{"compound": "β-Si3N4(0001) surface with 6.0 NH2 and 6.0 NH groups per nm²", "system": "Mo atom (in F5Mo; bonded to 5 F, and to N of the surface) of the adsorbed product of the step N-H* + MoF6 → N-MoF5* + HF, at a coverage of 0.67/nm²", "method": "r2SCAN on r2SCAN+rVV10 geometries", "remark": "the product may have lower forms", "ground-state q_Bader(Mo) [e]": 2.95}
{"compound": "bare NiSi(010), in the setting Pnma, whose b is the shortest axis", "system": "Cl atom (bonded to Al) of intact adsorbed AlCl3, coverage 0.89 per nm²", "method": "PBEsol ΔSCF on r2SCAN+rVV10 geometries", "remark": "not checked against measurements; the thin slab distorts; the surface is metastable, as it has a lower form; a charge-transfer final state, so the main line may lie higher", "Cl 2p3/2 BE shift (after adding the work function of the surface without adsorbates, reference: Cl attached to Al in AlCl3 vapor) [eV]": -2.80}
{"compound": "wurtzite AlN doped with 33.3% Gd on the cation sites", "system": "(0001) film, in-plane biaxial strain -1%, a single quasi-random Al32Gd16N48 configuration", "method": "DFT-PBEsol", "remark": "the same calculation in r2SCAN+rVV10 missed its lab check", "optical dielectric constant normal to the c-axis": 5.96, "εzz^∞ (z ∥ c)": 6.01}
{"compound": "Ge–O bond-breaking reaction in acid hydrolysis of SiGe oxide with H3O⁺(aq), modeled by the Ge(OH)3-OSiH3 cluster", "system": "microsolvated by 3 extra waters, 1 mol/L etchant, associative route", "method": "ωB97M-V/C-PCM//B3LYP-D4", "remark": "this method missed its lab check; in ωB97M-V/SMD it lies below a neighboring minimum, so is no barrier from that side; probably too high, as the hydronium must stay beside the bond", "Gibbs free energy of the second transition state (H transfer) relative to the separated reactants at 25 °C [kJ mol⁻¹]": 49.6}
{"compound": "gas-phase reaction Hf(NHEt)(NMe2)3 → HfH(NMe2)3 + HN=CHMe", "method": "PBE0-D3(BJ)", "modulus of the imaginary harmonic frequency of the transition structure [cm^-1]": 103, "transition-state C-H bond length (bond being broken) [angstrom]": 2.151, "transition-state Hf-N bond length (bond being broken) [angstrom]": 2.348, "length of the incipient Hf-H bond at the first-order saddle point [angstrom]": 1.934}
{"compound": "amorphous oxide of In and Ga in the atomic ratio 1:1", "system": "In atom (bonded to 6 O; to 5 O without the defect; 2.53 Å from the defect) at interstitial H (charge -1; as a hydroxyl; nearest metals In at 2.4 Å, Ga at 2.5 Å, In at 2.5 Å, In at 2.7 Å and Ga at 3.0 Å)", "method": "HSE06 on r2SCAN geometries", "remark": "such values missed their lab check, which had only other elements; a learned potential made the glass; metals trap two of the electrons, and in HSE06 such forms are almost never as stable as charge +1; includes a lasting rearrangement of the glass", "¹¹⁵In quadrupole coupling C_Q (eQV_zz/h) [MHz]": 158}
{"compound": "180° wall between polar domains on the (31-40) plane of wurtzite BeO", "system": "IDB* structure, kink-kink separation 3.5 cells, kink-mediated wall motion using the existing kinks, ε_biax = +4% (⊥ polar axis)", "method": "r2SCAN+rVV10", "remark": "this method missed its lab check", "interfacial expansion normal to the DW [pm]": 3}
{"compound": "amorphous InGaZnO4 (cooled at 270 K/ps)", "system": "O atom (bonded to 1 In and 2 Ga at 1.82 to 2.31 Å), defect-free, quenched sample 5", "method": "DFT-r2SCAN", "remark": "such values missed their lab check; a learned potential made the glass", "nuclear quadrupole coupling constant C_Q of ¹⁷O [MHz]": -4.06, "electric field gradient asymmetry parameter": 0.89}
{"compound": "zinc blende Si0.5Ge0.5", "space_group": "#216", "system": "Zn at an interstitial site (Zn_i), chemically ordered alloy, most stable configuration at every charge state", "method": "DFT-HSE06", "remark": "not checked against measurements", "triply degenerate eigenvalue of the elastic dipole tensor (q = 0, > 0 for dilatation of the crystal) [eV]": 7.4}
{"compound": "clean W(110) surface", "system": "reaction Hf(OtBu)4 → Hf(OtBu)3* + OtBu* (Hf(OtBu)4 = tetrakis(tert-butoxo)hafnium) at a full inhibitor layer of 3-hexyne (bound by hexyne → C6H9* + ½ H2; 3.4 per nm²), less one molecule per cell,, surface cell area 1.48 nm²", "method": "optB88-vdW//r2SCAN+rVV10", "remark": "not checked against measurements; its electronic state is in doubt", "ΔE‡ (from the adsorbed state) [eV]": 2.89}
{"compound": "SiCl2OH adsorbed on the Si-terminated (112) surface of tetragonal MoSi2", "method": "rev-vdW-DF2", "remark": "this method missed its lab check", "reaction energy of formation from gaseous H2O, SiH4, HCl and H2 [eV]": -3.54}
{"compound": "amorphous oxide of In and Zn in the atomic ratio 1:3", "system": "Zn atom (bonded to 4 O; 3.66 Å from the defect) at an O vacancy holding two H (charge 0; as two H on metals; the missing O was bonded to 3 In and 1 Zn; nearest metals In at 2.1 Å, Zn at 2.1 Å, In at 2.2 Å, In at 2.6 Å and Zn at 2.9 Å)", "method": "DFT-r2SCAN", "remark": "not checked against measurements; a learned potential made the glass; with the core hole its sign may differ", "initial-state contribution to the Zn 1s binding energy shift from the average over Zn atoms in the defect-free film [eV]": 0.11, "defect-induced initial-state shift in the Zn 1s binding energy of the same atom [eV]": 0.04}
{"compound": "CH3* → CH2* + H* on the Si-terminated tetragonal WSi2(112) surface", "method": "RPBE//rev-vdW-DF2", "remark": "not checked against measurements; the surface itself rearranges", "reaction energy with each species adsorbed separately [eV]": 0.57}
{"compound": "gas-phase dissociative electron attachment e⁻ + HCOOMe → OCH3⁻ + HCO", "system": "parent molecule: methyl formate", "method": "B2GP-PLYP-D3(BJ)//ωB97X-D3(BJ)", "remark": "not checked against measurements", "thermochemical onset at 0 K [eV]": 2.69}
{"compound": "the gas-phase dissociative ionization e⁻ + ScI → Sc⁺ + I + 2 e⁻", "method": "ωB97M-V//ωB97X-D3(BJ)", "remark": "not checked against measurements; includes a large, rough spin-orbit shift; a ground state's spin is unsure", "thermochemical onset at 0 K [eV]": 9.35}
{"compound": "w-AlN", "system": "C–vacancy complex (C_N–Vac_N), charge -1, spin 1/2, about Cs symmetry, nucleus: Al with 2 N at 1.90 Å and 1 C at 1.92 Å, 3.15 Å from the atom with the most spin", "method": "r2SCAN on HSE06 geometries", "²⁷Al CQ [MHz]": 11.7, "N↑ − N↓ in the atom's Voronoi cell [electrons]": 0.142}